Relaxed structures from a DFT study of the aqueous cleavage of the Al-P bond of AlCl2(H2O)-PH2 (a cluster model of AlP) by HBr; 3 further explicit waters, its parts already together

They can include metastable forms and fragments. Learned potentials proposed many of the starting structures.

The reactants' complex (1 Al, 1 Br, 2 Cl, 11 H, 4 O and 1 P atoms, singlet), relaxed in B3LYP-D4 in a continuum of water:
20
pbc="F F F"
O -1.33 -0.86 0.824
Al -2.294 0.435 -0.084
Cl -2.497 2.026 1.372
Cl -4.206 -0.501 -0.486
P -1.039 1.115 -1.945
Br 0.312 -3.069 -0.811
O 2.199 1.148 -1.23
O 2.182 -0.789 0.368
O 0.649 -0.086 2.391
H -0.909 -1.599 0.291
H -0.636 -0.56 1.488
H -1.924 2.122 -2.414
H -1.468 0.108 -2.849
H 0.786 -0.561 3.228
H 1.277 1.246 -1.571
H 2.747 0.975 -2.014
H 1.641 -1.534 -0.045
H 2.201 0.011 -0.315
H 0.642 0.86 2.618
H 1.67 -0.488 1.184

The products' complex (1 Al, 1 Br, 2 Cl, 11 H, 4 O and 1 P atoms, singlet), relaxed in B3LYP-D4 in a continuum of water:
20
pbc="F F F"
O 0.169 1.358 -0.908
Al 0.995 2.324 0.365
Cl -0.542 2.992 1.714
Cl 1.969 3.971 -0.623
P -1.297 -0.497 2.981
Br 2.549 0.985 1.457
O -0.18 -2.278 -1.826
O 1.361 -0.118 -2.637
O -1.616 -0.371 -0.399
H 0.715 0.853 -1.613
H -1.587 -0.552 0.565
H -2.042 0.446 3.733
H -1.502 -1.581 3.873
H 0.276 -2.958 -1.304
H -0.651 -2.769 -2.519
H 0.906 -0.965 -2.414
H -0.031 -0.124 3.495
H 2.3 -0.271 -2.447
H -0.598 0.706 -0.658
H -1.193 -1.15 -0.832

An intermediate (1 Al, 1 Br, 2 Cl, 11 H, 4 O and 1 P atoms, singlet), relaxed in B3LYP-D4 in a continuum of water:
20
pbc="F F F"
O 0.177 -0.55 1.168
Al 0.153 -0.607 -0.796
Cl -0.225 -0.63 -3.033
Cl 1.669 -2.294 -0.708
P -1.693 -2.35 -0.588
Br -1.234 2.147 2.293
O 1.809 2.486 1
O 1.483 0.763 -0.913
O -1.219 0.768 -0.607
H 1.001 -0.819 1.608
H -0.194 0.218 1.676
H -1.568 -3.447 -1.461
H -1.877 -3.025 0.636
H -3.022 -1.966 -0.861
H 2.471 2.197 1.649
H 0.958 2.497 1.495
H 1.634 1.416 -0.147
H 2.353 0.524 -1.271
H -1.31 1.313 0.222
H -1.366 1.359 -1.364
